Calculated properties

| formula | space group | case | functional | result |
|---|---|---|---|---|
| LaAu6Si2 | P4/mmm | - | r2SCAN meta-GGA | cell volume per atom 18.7 A^3/atom |
| Pb₂ZrO₂Se₂ | I4/mmm, no. 139 | +3% strain along the [110] axis, no transverse cell relaxation | SOGGA | CBM effective mass 0.24 m_e |
| Ir₂PbGa₂ | P6₃/mmc, no. 194 | - | HSE06 hybrid DFT | calculated energy gap 0.00 eV |
| Pb₃Be₃S₂Se₄ | Cm, no. 8 | +0.75% uniaxial deformation along [010] | DFT (PBEsol) | median energy of optical transitions 4.098 eV; elastic strain energy 0.243 meV atom⁻¹; applied uniaxial stress (σ > 0 for tension) 0.450 GPa |